Computed values

According to r2SCAN+rVV10, an M-phase (P21/c) HfO₂ (001) film with 6 layers of metal ions and vacuum on both sides (2×1 cell, bare, doped with 2 Al for Hf and 1 O vacancy per 53 Å² cell, dopants in the outermost cation layer) (remark: not checked against measurements) has a solution energy relative to corundum and monoclinic HfO₂ of 0.155 eV per Al and a change in vacuum-level offset upon doping (face nearer the dopants minus far face) of 0.39 eV.